Calculated properties

Task: estimate the r²SCAN on HSE06 geometries result for a vacancy of O next to a vacancy of O in hexagonal La2O3 [P-3m1] (charge +1, spin 1/2, on the O site with 6 La at a mean 2.73 Å and the O site with 4 La at a mean 2.39 Å, about Cs symmetry, nucleus: La with 6 O at 2.33 to 2.76 Å, 3.75 Å from the atom with the most spin) (remark: hardly checked against measurements for such a metal; the orbital term is left out, and may be large; the isotropic part lacks core polarization).
Answer: ¹³⁹La Fermi contact hyperfine coupling -142 MHz and ¹³⁹La dipolar hyperfine term A_dip (A∥ = A_iso + 2A_dip) -13.2 MHz